Calculated properties

| compound | symmetry | case | functional | result |
|---|---|---|---|---|
| L12 Ag₃Au | - | - | AM05 | bulk modulus 121 GPa |
| SrNbO₃ | Imma | pressure: 5 GPa | DFT-PBE | density 5.857 g/cm³; mean distance to the nearest neighbour 2.135 Å; shortest distance from Nb to another atom 2.021 Å |
| half-Heusler ScPdSb | F4̄3m | - | DFT-PBEsol | volume 20.7 Å³/atom |
| RbLuTi₂O₆ | Amm2 | - | DFT-PBE | formation energy -2.95 eV/atom |